Calculated properties

compound	functional	D(E) averaged from about 0.2 eV below to about 0.2 eV above EF [states/eV per atom]	mean Fermi speed [10⁵ m/s]
B2 ruthenium monoaluminide	r2SCAN	0.761	5.813